Formula; Symmetry; Case; Theory; Remark; Theoretical band gap [eV]; measured
Hf2CSb(11-20); R-3m; thickness t = 8.5 Å; HSE; -; 0.00; -
PdAu4Al; Amm2; -; N12; -; 0.00; -
Ti6TeSe; Pm-3; -; HSE; -; 0.00; -
Zn2BeS3(010); Imm2; thickness t = 16.5 Å; r²SCAN; -; 3.33; -
hcp Al; P63/mmc; -; HSEsol; -; 0.00; Al (Fm-3m): band gap 0 eV (a metal, no gap)
InCu; -; (10-10) slab, ≈11 Å thick, In → Sn substitution at the outermost In sites; r²SCAN; -; 0.00; -
Ga6ZnMg5(001); Immm; thickness t = 19.0 Å; HSE; -; 0.00; -
Co3Fe5(100); I4/mmm; thickness t = 5.9 Å; HISS; -; 0.00; -
In5Zr4Sc; P4/mmm; -; GGA-PBEsol; -; 0.00; -
ULiN2(001); I4_1/amd; thickness t = 13.8 Å; r²SCAN; doubtful: so small a gap may close between the k-points; 0.05; -
In4Pd5Zr(101); P4/mmm; thickness t = 13.0 Å; HSE; -; 0.00; -
ScY5N6(010); C2/m; thickness t = 15.3 Å; r2SCAN+rVV10; -; 0.39; -